{"compound": "TaWO4", "space_group": "I4_1md", "method": "r2SCAN", "bulk modulus B [GPa]": 287}
{"compound": "K2MnO4", "space_group": "Pnma", "method": "r2SCAN+U", "bulk modulus B [GPa]": 31}
{"compound": "Ni2MnF6", "space_group": "P4_2/mnm", "method": "r2SCAN+U", "bulk modulus B [GPa]": 114}
{"compound": "Li2FeCrO4", "space_group": "I-4m2", "method": "r2SCAN+U", "bulk modulus B [GPa]": 149}
{"compound": "LaNi2P4", "space_group": "I4/mmm", "method": "r2SCAN", "bulk modulus B [GPa]": 127}
{"compound": "Au3AlO4", "space_group": "P-1", "method": "r2SCAN", "bulk modulus B [GPa]": 141}
{"compound": "Li6Ta3Cl13", "space_group": "Fm-3m", "method": "r2SCAN", "bulk modulus B [GPa]": 7}
{"compound": "CaPtW3O12", "space_group": "R-3", "method": "r2SCAN", "bulk modulus B [GPa]": 17}